Q: What does r²SCAN+rVV10 give for monoclinic Al$_4$InBAs$_6$ (Cm, monoclinic)?
A: The m$_e$* is 0.15 mₑ.

Task: estimate the r2SCAN result for monoclinic HgCd$_2$BeMg$_2$Te$_6$ (Pm, monoclinic).
Answer: m$_e$* 0.15 mₑ

Task: estimate the TASK result for Sr4Li4AsPBi2 (P-6m2).
Answer: m$_e$* 0.42 mₑ

Q: What does r²SCAN+rVV10 give for Mg5BeNiS8 (Immm) (remark: doubtful)?
A: The m$_e$* is 0.50 mₑ.

Q: What does LDA give for tetragonal ordered In$_{0.5}$Sc$_{0.5}$BN$_2$ (I$\bar{4}$2m, tetragonal) (remark: doubtful)?
A: The m$_e$* is 0.64 mₑ.

Q: What does PBEsol give for tetragonal Ta$_2$AlYO$_8$ (I$\bar{4}$, tetragonal)?
A: The m$_e$* is 1.32 mₑ.

Task: estimate the BEEF-vdW result for rhombohedral Zn$_3$Pb$_2$Te$_5$ (R3m, rhombohedral) (under 3 GPa).
Answer: m$_e$* 0.61 mₑ

Q: What does TPSS give for Pb5S2SeTe2 (R-3m) (remark: doubtful)?
A: The m$_e$* is 0.14 mₑ.

Q: What does rSCAN give for monoclinic CaGeCl$_4$ (C2/m, monoclinic)?
A: The m$_e$* is 0.68 mₑ.

In experiments on Nb2O5 (α), the electron mass is 4 m_e (oxygen-deficient, n-type, Seebeck effect).
Task: estimate the HSE06 result for N-niobia (under biaxial strain of -3.6% in the (001) plane, other dimensions fixed).
Answer: m$_e$* 0.79 mₑ

Q: What does PBEsol give for trigonal ordered PbI$_{1.5}$Br$_{0.5}$ (P$\bar{3}$m1, trigonal) (at the lattice parameters of Ba$_2$I$_3$Br) (remark: doubtful: two programs disagree under PBEsol)?
A: The m$_e$* is 0.49 mₑ.

Task: estimate the r2SCAN result for tetragonal Ga$_2$CuPSe$_2$ (I$\bar{4}$m2, tetragonal).
Answer: m$_e$* 0.09 mₑ

Q: What does r²SCAN+D3(BJ) give for monoclinic HfSSe (C2/m, monoclinic) (under 3 GPa)?
A: The m$_e$* is 0.51 mₑ.

Q: What does HSE06+D3(BJ) give for monoclinic C$_8$H$_8$I$_4$ (P2$_1$/c, monoclinic) (under uniaxial strain of +3% in the [010] direction)?
A: The m$_e$* is 1.75 mₑ.

Task: estimate the HSE03 result for monoclinic Pd$_2$Sr$_2$TeSeO$_{12}$ (C2, monoclinic).
Answer: m$_e$* 2.39 mₑ

Q: What does rVV10 give for triclinic C$_8$H$_8$N$_{18}$O$_8$ (P$\bar{1}$, triclinic) (remark: doubtful)?
A: The m$_e$* is 7.19 mₑ.

Q: What does PBEsol give for Ca2Nb2O7 (C2/m) (remark: doubtful)?
A: The m$_e$* is 2.36 mₑ.

Experimentally, Ne (solid, Fm-3m) has an electron mass of 0.5 m_e (from Wannier series of methyl iodide impurity, impurity absorption spectra).
Q: What does LDA give for cubic neon (Im$\bar{3}$m, cubic)?
A: The m$_e$* is 0.73 mₑ.

Q: What does r2SCAN give for rhombohedral Al$_7$As$_3$P$_4$ (R3m, rhombohedral)?
A: The m$_e$* is 0.33 mₑ.

Q: What does r²SCAN+D3(BJ) give for S8O (Pca21)?
A: The m$_e$* is 1.99 mₑ.

Task: estimate the r2SCAN result for tetragonal MnNa$_2$RbO$_4$ (I$\bar{4}$, tetragonal) (at the lattice parameters of RbNa$_2$ReO$_4$).
Answer: m$_e$* 2.27 mₑ

Q: What does r2SCAN give for Pb3GeTeSSe2 (C2/m) (at the lattice parameters of Pb3SnTeSSe2)?
A: The m$_e$* is 0.18 mₑ.

Task: estimate the HSE06 result for Fr2NiF6 (Fm-3m) (+1.5% biaxial strain in the (001) plane) (remark: doubtful).
Answer: m$_e$* 5.19 mₑ

Task: estimate the HSE12 result for orthorhombic scandium oxide chloride (Pmmn, orthorhombic).
Answer: m$_e$* 1.14 mₑ